First-principles data

Task: estimate the ωB97X-D3(BJ) result for gaseous InCl2(hfac)⁻ (doublet, anion of: dichloro(hexafluoroacetylacetonato)indium).
Answer: r(In-Cl) (center to ligand) 2.340 Å, r(In-O) (center to ligand) 2.046 Å, Cl–In–Cl angle 112 °, θ(Cl–In–O) 112 ° and O–In–O angle 96 °